DFT results

decomposition of surface-bound CH<sub>2</sub>NC(CH<sub>3</sub>)NC to surface-bound CHNC(CH<sub>3</sub>)NC and hydrogen adatom on Ru(10-15) / RPBE//rev-vdW-DF2 / reaction barrier measured from the adsorbed reactant: 0.50 eV
diamond cubic elemental silicon, Ga<sub>Si</sub>-C<sub>i</sub> pair, q = 0, S = 1/2, approximately C_2v symmetry / DD-PBE0 on HSE06 geometries / spin population summed over all C atoms: 0.55 electrons / spin population summed over all Ga atoms: 0.00 electrons / spin population summed over all Si atoms: 0.45 electrons
bulk GaAs (F-43m) in which Be substitutes for 6.25% of the Ga (N_Be = 1.4×10²¹ cm⁻³), without spin-orbit coupling, periodic arrangement of neutral dopant atoms, undoped bulk r2SCAN cell dimensions / r2SCAN (remark: not checked against measurements) / zone-folding-corrected Fermi velocity ratio v<sub>F</sub>(doped)/v<sub>F</sub>(undoped band): 0.98 / fraction of spectral weight remaining in the unfolded band at the Fermi surface (FS): 98 % / relative Be weight in the band's Fermi-surface states: 1.5 % / percentage contribution of the replaced atom to the undoped band at the Fermi level: 1.8 %
organosilicate glass (SiCOH) with one methyl group to three Si (modelled as Si30C10O55H30), reaction Si-CH3 + H2O → Si-OH + CH4 of one molecule with one Si-CH3 bond, at one 1.83 Å bond picked as typical, with the attacked Si bonded to O at 1.61, O at 1.62, O at 1.64 and C at 1.83 Å, and the leaving C to 3 H and 1 Si at angles of 110°, 111° and 112° to the bond / rev-vdW-DF2 on r2SCAN+rVV10 geometries (remark: not checked against measurements; the glass is a bond-switching model) / initial-state energy (molecule next to the bond) referenced to the free gas and the bare glass: -0.25 eV